| formula | case | method | remark | segregation energy from the same defect in bulk TiSi2 (negative if bound) [eV] |
|---|---|---|---|---|
| diffusion of the pair of substitutional Cl and a vacancy on Ti sites along the (011) twin boundary in C54 TiSi2 | with a the shortest axis and c the longest | RPBE | not checked against measurements; the defect's lowest form includes an antisite, and might come apart | -0.79 |